| compound | symmetry | system | theory | result | expt. |
|---|---|---|---|---|---|
| BaCu2P2 (barium copper phosphide) | No. 129 | - | LDA (VWN) | density of electronic states g(E) within roughly 0.2 eV on either side of the Fermi level 0.383 states/eV per atom | - |
| ScRh2Pt | P4/mmm | - | BEEF-vdW | Debye temperature from elastic constants 374.0 K | - |
| Mg5Sn3Se8 (magnesium tin selenide) | No. 166 | - | r2SCAN+rVV10 | effective mass of electrons 0.23 m0 | - |
| Sc2InY2N5 (scandium indium yttrium nitride) | No. 12 | - | DFT (r2SCAN) | average Y-site bond length (6 nearest neighbors) 2.386 Å | - |
| ordered Cs1.5Rb0.5Se | No. 115 | - | r2SCAN+D3(BJ) | V/N 47.5 Å^3/atom | - |
| BaO (barium oxide) | No. 216 | - | r2SCANh | calculated energy gap 3.37 eV | BaO (phase not stated): band gap = 3.98 eV (2 K, direct, at X) |
| ordered In0.25Ga0.75S | No. 6 | - | HSE06+BSE | RI at 589 nm (incl. excitons) 3.359 | - |
| Li6BiSb (lithium bismuth antimonide) | No. 123 | periodic 1/1 multilayer | DFT-PBEsol | effective mass of electrons 0.34 m0 | - |
| Ba2Nb2O7 (barium niobium oxide) | No. 12 | uniaxially strained by -1.5% along [010] | DFT (r2SCAN) | static relative permittivity 8.0 | - |
| Pb4GeTe5 | No. 71 | - | DFT-PBEsol | E_f -0.30 eV atom⁻¹ | - |
| wolframite-type VInO4 | - | - | hybrid DFT (HSE06) | lattice constant a 4.729 Å; cell parameter along the b axis 5.634 Å; c lattice constant 4.930 Å; mass density 5.813 g cm⁻³; mean nearest-neighbour (NN) spacing 1.821 Å; cell angle beta (conventional cell) 92.12 deg | VInO4 (phase not stated): density = 4.61 g/cm³ (crystalline phase) |
| scheelite-type HfGeO4 | - | (001)-plane biaxial strain: -1.2% | DD-RSH-CAM+SOC | calculated energy gap 7.87 eV | - |